CoSi-on-CoSi(100) thermal ALD (Co/Si-terminated starting surface, Co(CO)₃(NO) pulse, then SiCl₄ pulse, then H₂ pulse), doses: 10 Pa for 2 s then 100 Pa for 10 s then 100 Pa for 10 s, with 5 s purges | a mean-field microkinetic model on rev-vdW-DF2 (worse than guessing on published processes) (remark: this model missed its lab check; growth from the precursor alone may be false; the model has no sink for the precursor's carbon, so any that stays limits growth; saturation is unsure, as dense layers rebuild the surface; self-limited growth, off the film's composition; the precursor alone deposits more if its residues can form a compound; may be a numerical spike) | net Co growth per cycle at 200 °C 20 atoms/nm² | net Si growth per cycle at 200 °C 0.73 atoms/nm²
thermal ALD of CoSi₂ on Si-terminated CoSi₂(111) using Co(acac)2 followed by SiH₂I₂, doses: 10 Pa for 2 s then 100 Pa for 10 s, with 5 s purges, acac: acetylacetonate | a mean-field microkinetic model on RPBE//rev-vdW-DF2 (worse than guessing on published processes) (remark: this model missed its lab check; growth from the precursor alone may be false; the model has no sink for the precursor's carbon, so any that stays limits growth; saturation is unsure, as dense layers rebuild the surface; no growth of CoSi2; that may be false, as this functional puts deposition too far uphill) | net Co growth per cycle at 400 °C 0.00 atoms/nm² | net Si growth per cycle at 400 °C 0.00 atoms/nm²